Simulation summary

Compound; Space group; Case; Method; Remark; Result
Si0.5Ge0.5(100) passivated with OH on the Si end and H on the Ge end of every dimer, switching sides from one dimer to the next in the row; -; "C atom (in C8H25N4Zr; bonded to 3 H and N; one of 8 alike) of reacted Zr(NMe2)4 (turned into C8H25N4Zr (with H from the slab, on O)), at a coverage of 0.82/nm²"; PBEsol ΔSCF on r²SCAN+rVV10 geometries; "not checked against measurements; one random arrangement of the alloy; other products may be lower"; core-level C 1s binding-energy shift (relative to C bonded to 3 H and N in gaseous Zr(NMe2)4, a mean over 8 such atoms) -0.62 eV
amorphous In-Zn oxide (In:Zn = 5:1); -; "O atom (bonded to 4 In; 2.79 Å from the defect) at an O vacancy (charge 0; the missing O was bonded to 3 In; nearest metals In at 1.5 Å, In at 1.9 Å, In at 2.7 Å, In at 2.8 Å and Zn at 2.9 Å)"; r2SCAN meta-GGA; "such values missed their lab check; a learned potential made the glass"; "quadrupole coupling C_Q of ¹⁷O 2.52 MHz; field-gradient asymmetry η 0.89"
amorphous In-Ga-Zn oxide (In:Ga:Zn = 5:1:6); -; "O atom (neighbours Zn at 1.90 Å (which has 3 O), Zn at 1.91 Å (3 O), Zn at 1.98 Å (5 O), In at 2.23 Å (5 O); 3.08 Å from the defect) at an O vacancy (charge +2; the missing O was bonded to 4 Zn; nearest metals Zn at 2.5 Å, Zn at 2.6 Å, Zn at 2.6 Å, Zn at 2.9 Å and Zn at 3.0 Å), 1 eV broadening, energy scale calibrated to ZnO's measured peak"; LAK with a full core hole on r²SCAN geometries; "such values missed their lab check; a learned potential made the glass"; "onset of the O K-edge absorption (where the cross-section reaches 0.25 Mb) 531.42 eV; centroid of the O K-edge absorption (over 528 to 548 eV) 538.93 eV; peak energy of the O K-edge absorption (1st of 4 peaks) 532.4 eV; peak energy of the O K-edge absorption (2nd of 4 peaks) 536.5 eV; peak energy of the O K-edge absorption (3rd of 4 peaks) 539.7 eV; peak energy of the O K-edge absorption (4th of 4 peaks) 544.5 eV"
rhombohedral Pb2ZrTiO6; R3m; Ag_Ti center; r²SCAN with HSE06 band edges; -; "highest stable charge 1 e; lowest stable charge -3 e"
luzonite Ga3AlAs4; P-43m; Si_As center, ordered alloy; DD-RSH-CAM; this method missed its lab check; "highest stable charge 0.00 e; lowest stable charge -1 e"
clean α-Al2O3(0001); -; ligand transfer O* + COF2 → O-COF* + F*, which hands F to a top Al atom (originally bonded to 3 O), 1.37 nm² slab cell; rev-vdW-DF2//r²SCAN+rVV10; not checked against measurements; "adsorption energy before reaction (negative if bound) -1.08 eV; reaction energy (from the separated reactants to the product) -2.09 eV; reaction energy (from the separated reactants to the product, at the best site found) -2.71 eV"
Pt; Fm-3m; Au on Pt's site at the 1/2⟨110⟩ edge dislocation, Burgers vector 1/2⟨110⟩, line along ⟨112⟩, glide plane (111), one defect per 9.6 Å of line; RPBE on PBEsol geometries; the same calculation in r2SCAN missed its lab check in other metals; binding energy to the dislocation (positive if they attract) 0.29 eV
a-InGaZnO (In:Ga:Zn = 10:1:1); -; O atom (bonded to 3 In at 2.09 to 2.23 Å), quenched, defect-free, sample ID 6; LAK on r²SCAN geometries; "such values missed their lab check; a learned potential made the glass"; quadrupole coupling C_Q of ¹⁷O 4.90 MHz
monoclinic HfO2; P21/c; Sn on Hf's site next to Ti on Hf's site, charge -1, spin 1/2, about C1 symmetry, nucleus: Hf with 7 O at 2.05 to 2.25 Å, 3.38 Å from the atom with the most spin; HSE06 hybrid DFT; "hardly checked against measurements for such a metal; the isotropic part lacks core polarization"; "isotropic ¹⁷⁷Hf hyperfine coupling a 9.80 MHz; axial ¹⁷⁷Hf hyperfine coupling b (A∥ = a + 2b) -0.24 MHz"
monoclinic ZrO2; P21/c; Hf on Zr's site next to Mg on Zr's site, charge -1, spin 1/2, about C1 symmetry, nucleus: O with 2 Zr at 1.99 to 2.02 Å and 1 Mg at 2.14 Å, 2.77 Å from the atom with the most spin; HSE06 hybrid DFT; this charge is never the stable one; "principal ¹⁷O hyperfine value (smallest in size) 0.40 MHz; principal ¹⁷O hyperfine value (middle in size) 0.50 MHz; principal ¹⁷O hyperfine value (largest in size) -12.1 MHz; core-polarization part of the isotropic ¹⁷O hyperfine coupling 3.30 MHz"
(101) surface of α-cristobalite SiO2 with 4.9 Q³ silanols/nm²; -; band of the umbrella of CH3 bonded to Si (3 modes per cell) at the reacting site before the step O-SiMe3* + ZrCp(NMe2)3 → O-Zr(C5H5)(NMe2)2* + SiMe3(NMe2) (earlier: SiMe3(NMe2) binds at O-H and loses NMe2 as HNMe2), 1.6 nm² per periodic cell; GGA-PBEsol; such values missed their lab check in r2SCAN+rVV10; harmonic wavenumber (intensity-weighted mean) 1216 cm-1
SiO2 film on the Si(110) substrate; -; "Si atom (bonded to 1 O at 1.62 Å and 3 Si at 2.33 to 2.34 Å; bonded to the added O; 9.0 Å into the Si from the interface) at interstitial O (charge 0; 7.9 Å into the Si from the interface) in a stack"; HSE06 ΔSCF; "atoms' shifts narrowly missed their lab check; one small model of the interface; the frozen core made Si's shifts 12% too large in test molecules"; core-level Si 2p binding-energy shift (relative to the mean line inside the Si without the defect) 0.58 eV
Cu diffusion along the fcc Ir Σ3[1-10](111) STGB; -; -; r2SCAN meta-GGA; this method missed its lab check; "activation energy including any defect formation (along [1-10]) 3.45 eV; activation energy including any defect formation (along [11-2]) 3.45 eV; activation energy in the easiest direction minus the bulk's -0.57 eV; activation energy in the easiest direction minus the bulk's, plus the segregation energy -0.79 eV"
tetragonal Ti2N; P42/mnm; one P atom captured by the Ti monovacancy, 5 Ti and 1 N around the P atom, N of the host moved out of lattice position; r2SCAN meta-GGA; rough, from a coarse k-mesh; relaxation volume 7.8 Å³
In2O3 (Ia-3) with As on 3.12% of the In sites (9.5×10²⁰ cm⁻³); -; periodic array of neutral dopants, site beside 6 O, at the undoped r2SCAN lattice, site symmetry 1, no spin-orbit coupling; r2SCAN meta-GGA; "not checked against measurements; another form is close in energy, and other methods may prefer it"; calculated gap between the doped cell's filled and empty bands (at the sampled k-points) 0.784 eV
W; Im-3m; ordered alloy with Sc substituting for 1 of 16 W atoms, W15Sc (Pm-3m), neutral cell, [100] uniaxial tension with lateral and shear stresses relaxed; r2SCAN meta-GGA; "not checked against measurements; earlier instabilities weren't tested"; "ideal tensile strength (first peak of the true stress) 31.3 GPa; engineering tensile strain at the peak stress 15 %; change in the ideal tensile strength from the pure host's -3.3 %"
homogeneous gas-phase protolytic reaction between W(OH)2Cl4 and H2O producing W(OH)3Cl3 and HCl; -; -; PBE0-D3(BJ)//ωB97X-D3(BJ); the same calculation in ωB97M-V missed its lab check on activation energies; activation enthalpy at 298 K (from separated reactants, singlet path) 64.1 kJ/mol
zircon (ZrSiO4); -; N_O-F_O associate, charge -1, spin 1/2, about Cs symmetry, nucleus: F with 1 Si at 1.67 Å and 2 Zr at 2.26 to 2.57 Å, part of the defect, 2.26 Å from the atom with the most spin; HSE06 hybrid DFT; "this charge is never the stable one; in a test radical the isotropic part was over 25% off the all-electron value"; "principal ¹⁹F hyperfine value (smallest in size) 20.7 MHz; principal ¹⁹F hyperfine value (middle in size) -26.0 MHz; principal ¹⁹F hyperfine value (largest in size) -29.9 MHz; core-polarization part of the isotropic ¹⁹F hyperfine coupling -8.22 MHz"
wurtzite AlN with Zr on 6.25% of the cation sites and compensating vacancies on 2.08% of the cation sites; -; (0001) film at +3% biaxial strain, one quasi-random Al44Zr3N48 cell, uniform polarization reversal through the layered hexagonal structure; DFT-LDA; not checked against measurements; "switching barrier 109.7 meV per formula unit; energy of the reversed state relative to the start, with the dopants left in place 0.1 meV per formula unit; spontaneous polarization (half the charge switched along c) 108.4 μC/cm²"
single Al atom adsorbed at the B step edge (triangular microfacet) of Au(111); -; -; transition-state theory on PBEsol with r²SCAN+rVV10's prefactor; "the same calculation in r2SCAN+rVV10 missed its lab check on barriers; the adatom is metastable, as it's lower once it enters or rearranges the surface"; "rate per path of hopping on the terrace (25 °C) 4.6e+10 s⁻¹; rate per path of hopping on the terrace (100 °C) 1.1e+11 s⁻¹"
TiN(001)/m-HfO2(010)/TiN(001) stack with 7.5 extra O atoms per nm²; -; "O atom (bonded to 1 Ti at 1.98 Å and 2 Hf at 2.12 Å; 2.4 Å from the defect's centre; 1.9 Å into the monoclinic HfO2(010) from the electrode's outer plane) at an O vacancy (4.1 Å into the monoclinic HfO2(010) from the electrode's outer plane) in a stack"; LAK ΔSCF on r²SCAN geometries; "atoms' shifts narrowly missed their lab check; one small model of the interface; includes a wider rearrangement of the stack; atoms move off their sites; the defect has rebonded away from its first site; a lower structure may be missing; the shift's zero is unsure by a few tenths of an eV"; core-level O 1s binding-energy shift (relative to the mean line 3 to 5.5 Å from the metal in the monoclinic HfO2(010) without the defect) -0.16 eV
the aqueous reaction HF + SiF3(SbH2) → SiF4 + SbH3; -; undissociated molecules at 1 mol/L in pure water, no explicit solvent; ωB97M-V/SMD//B3LYP-D4; "checked against only a few measurements; the continuum hydrates HF too weakly"; "Gibbs energy of reaction at 25 °C -95.0 kJ/mol; electronic energy of reaction -87.4 kJ/mol"
a-InGaZnO (In:Ga:Zn = 1:1:4); -; "In atom (bonded to 6 O; 3.56 Å from the defect) at an O vacancy holding one H (charge -1; as H on metal; the missing O was bonded to 1 Ga and 2 Zn; nearest metals Zn at 1.4 Å, Ga at 1.8 Å, Zn at 2.0 Å, Zn at 3.4 Å and In at 3.6 Å)"; r2SCAN meta-GGA; "not checked against measurements; a learned potential made the glass; it may ionize in a larger cell; metals trap two of the electrons, and in HSE06 such forms are almost never as stable as charge +1; without the cell's charged background, about 0.2 eV higher per unit of positive charge; with the core hole its sign may differ"; "initial-state In 1s binding-energy shift (relative to its element's mean in the defect-free film) -0.17 eV; initial-state In 1s binding-energy shift (relative to the same atom without the defect) -0.19 eV"
zinc blende GaP; F-43m; P_Ga center, charge -1, spin 1/2, about C3v symmetry, nucleus: P with 3 Ga at 2.32 Å, 3.2 Å from the atom with the most spin; r²SCAN on HSE06 geometries; the isotropic part lacks core polarization; "isotropic ³¹P hyperfine coupling a 41.0 MHz; axial ³¹P hyperfine coupling b (A∥ = a + 2b) 5.16 MHz"
gas-phase reaction Rh(hfac)(CO)2 + AlCl3 → RhCl(CO)2 + Al(hfac)Cl2; -; hfac: hexafluoroacetylacetonate; ωB97X-D3(BJ); -; "transition-state entropy at 298 K and 1 bar (relative to the separated reactants, singlet path, step 1 of 2) -187.5 J/(mol K); zero-point contribution to the transition-state enthalpy (relative to the separated reactants, singlet path, step 1 of 2) 2.1 kJ/mol"
CH3CH2OH(ads) → CH3CH2O(ads) + H(ads) on Mo(110) at a N(CH3)2 precoverage of 4.5 nm⁻²; -; slab cell with a surface area of 1.12 nm²; harmonic transition-state theory on rev-vdW-DF2; "this method missed its lab check on clean surfaces' barriers; the layer rearranges into a higher form than its reference, and a lower one may exist"; "log10 of the forward rate constant in s⁻¹ (200 °C) 10.9; log10 of the forward rate constant in s⁻¹ (300 °C) 11.1; log10 of the forward rate constant in s⁻¹ (400 °C) 11.3; log10 of the backward rate constant in s⁻¹ (300 °C, per site at unit coverages) -1.5"
c-In2O3; -; S_O center, charge 0, C1 symmetry, atom: the defect's S, with 4 In and 2 O as neighbours; r2SCAN meta-GGA; -; "single-atom (Einstein) wavenumber (stiffest axis, with all other atoms held) 449 cm-1; single-atom (Einstein) wavenumber (middle axis, with all other atoms held) 310 cm-1; single-atom (Einstein) wavenumber (softest axis, with all other atoms held) 282 cm-1"
water-induced Si–Br bond scission in the Si(SiH3)3–Br cluster model of post-halogen-etch Si in aqueous media; -; +4 explicit H2O, pure H2O, associative; ωB97M-V/C-PCM//B3LYP-D4; "this method missed its lab check; rough, as its top isn't a saddle"; "Gibbs energy barrier at 25 °C (largest rise from the reactants or any minimum reached first) 43.1 kJ/mol; log10 of the Eyring rate per bond in s⁻¹ (25 °C, in pure water) 5.2"
a-ZnSnO3; -; reaction Sn-O + NH3 → Sn-NH2 + H-O of one molecule with one Sn-O bond, attack at the Sn of one SnO6 unit, on a typical 2.03 Å bond whose leaving O is linked to 1 Zn and 2 Sn at 106° and 128° to it; r²SCAN+rVV10; "this method missed its lab check on reaction energies; a learned potential made the glass; other bonds change too; the search is unsure in glasses with a metal; the energy may include a settling of the glass"; "free energy of reaction (each gas at 1 bar, 25 °C) 2.66 eV; free energy of reaction (each gas at 1 bar, 400 °C) 3.36 eV; free energy of reaction (each gas at 1 bar, 900 °C) 4.25 eV"
supported Ag cluster (5 atoms) on clean TiO2(110) in the rutile structure; -; lowest-energy isomer identified, without surface reaction; GGA-PBEsol; "the same calculation in r2SCAN+rVV10 missed its lab check; depends on the slab's thickness"; "binding energy per atom against isolated adatoms (positive if bound) 1.07 eV; energy to detach one atom as an isolated adatom 1.75 eV; energy per atom relative to the bulk metal 1.08 eV; binding energy per atom against free atoms (positive if bound) 2.00 eV; energy to split into adsorbed clusters of 3 and 2 atoms 0.98 eV"
amorphous Ga2O3; -; "O atom (bonded to 3 Ga; 3.80 Å from the defect) at interstitial H (charge -1; as H on metal; nearest metals Ga at 1.7 Å, Ga at 1.8 Å, Ga at 2.6 Å, Ga at 2.9 Å and Ga at 3.2 Å)"; r2SCAN meta-GGA; "not checked against measurements; a learned potential made the glass; usually not the lowest form at this charge; without the cell's charged background, about 0.2 eV higher per unit of positive charge; with the core hole its sign may differ"; "initial-state O 1s binding-energy shift (relative to its element's mean in the defect-free film) -0.41 eV; initial-state O 1s binding-energy shift (relative to the same atom without the defect) -0.23 eV"
surface decomposition of CH3C* to CH2C* + H* on the Al termination of NiAl(100); -; -; optB88-vdW//rev-vdW-DF2; the same calculation in rev-vdW-DF2 missed its lab check; activation barrier from the adsorbed reactant 1.29 eV